Computed values

ScZrC (Pmmn, #59), oxygen dissolved at low concentration by DFT-r2SCAN -> enthalpy of solution of O substituting for C -5.99 eV, enthalpy of solution of O substituting for C at the solubility limit 0.86 eV, misfit volume of substitutional oxygen on the carbon sublattice -4.1 Å3
V3AlC2 (P63/mmc, #194), oxygen dissolved at low concentration by DFT-r2SCAN -> enthalpy of solution of O substituting for C -2.36 eV, enthalpy of solution of O substituting for C at the solubility limit 3.07 eV, misfit volume of substitutional oxygen on the carbon sublattice -1.2 Å3
ScZr3C3 (Cm), dilute O solute by r2SCAN+rVV10 -> enthalpy of solution of O substituting for C -6.90 eV, enthalpy of solution of O substituting for C at the solubility limit 0.11 eV, misfit volume of substitutional oxygen on the carbon sublattice -3.6 Å3
ScHf3C4 (Pm-3m, #221), oxygen dissolved at low concentration by DFT-r2SCAN -> enthalpy of solution of O substituting for C -6.45 eV, enthalpy of solution of O substituting for C at the solubility limit 0.04 eV, misfit volume of substitutional oxygen on the carbon sublattice -1.6 Å3
Y3C2 (C2/m), dilute O solute by DFT-r2SCAN -> enthalpy of solution of O substituting for C -7.05 eV, enthalpy of solution of O substituting for C at the solubility limit -0.48 eV, misfit volume of substitutional oxygen on the carbon sublattice -5.8 Å3
BaSiC3 (P6/mmm, #191), oxygen dissolved at low concentration by DFT-r2SCAN -> enthalpy of solution of O substituting for C 2.11 eV, enthalpy of solution of O substituting for C at the solubility limit 7.42 eV, misfit volume of substitutional oxygen on the carbon sublattice 3.8 Å3
Tm6Ta5C11 (R-3m, #166), oxygen dissolved at low concentration by DFT-r2SCAN -> enthalpy of solution of O substituting for C -8.27 eV, enthalpy of solution of O substituting for C at the solubility limit -1.44 eV, misfit volume of substitutional oxygen on the carbon sublattice -3.8 Å3
discandium carbide (R-3m, #166), oxygen dissolved at low concentration by DFT-r2SCAN -> enthalpy of solution of O substituting for C -6.79 eV, enthalpy of solution of O substituting for C at the solubility limit 0.05 eV, misfit volume of substitutional oxygen on the carbon sublattice -7.8 Å3
VMoC (Pna21, #33), oxygen dissolved at low concentration by DFT-PBEsol -> enthalpy of solution of O substituting for C -2.21 eV, enthalpy of solution of O substituting for C at the solubility limit 1.31 eV, misfit volume of substitutional oxygen on the carbon sublattice -0.5 Å3
Ta3Nb4C7 (P63/m, #176), oxygen dissolved at low concentration by DFT-r2SCAN -> enthalpy of solution of O substituting for C -2.80 eV, enthalpy of solution of O substituting for C at the solubility limit 0.94 eV, misfit volume of substitutional oxygen on the carbon sublattice 0.6 Å3
VWC (Pna21, #33), oxygen dissolved at low concentration by DFT-r2SCAN -> enthalpy of solution of O substituting for C -1.49 eV, enthalpy of solution of O substituting for C at the solubility limit 2.32 eV, misfit volume of substitutional oxygen on the carbon sublattice -0.4 Å3
NbW2C3 (P-62m, #189), oxygen dissolved at low concentration by DFT-r2SCAN -> enthalpy of solution of O substituting for C -3.69 eV, enthalpy of solution of O substituting for C at the solubility limit -0.14 eV, misfit volume of substitutional oxygen on the carbon sublattice -0.5 Å3